ZrTiN (Cmmm)
functional: GGA-PBE
remark: without LO-TO splitting
highest zone-center phonon frequency: 567 cm⁻¹

InBP2 (P3m1, no. 156)
functional: PET-OMat-S (machine-learned potential)
remark: without LO-TO splitting
highest zone-center phonon frequency: 679 cm⁻¹